Computed values

Q: What does transition-state theory on optB88-vdW//r2SCAN+rVV10 (no better than guessing on published processes) give for the initial uptake of MoO2Cl2 after the inhibitor benzotriazole (100 Pa; a layer with a one-molecule gap in each cell wherever it stays) on bare Mo(110) vs. a-SiO2 (4.1 OH/nm²) (p_precursor = 10 Pa) (remark: r2SCAN+rVV10 missed its lab check on sticking probabilities; first steps on ideal surfaces, not a film's selectivity; one patch of a glass that a learned potential made; the slab has a lower form; this approach missed its lab check on selectivity; uptake on Mo(110) may be too high; uptake on SiO2 may be too low)?
A: The log10 of the uptake rate on Mo(110) over that on SiO2 (250 °C) is 6.0 and the log10 of the uptake rate on Mo(110) over that on SiO2 (400 °C) is 5.6.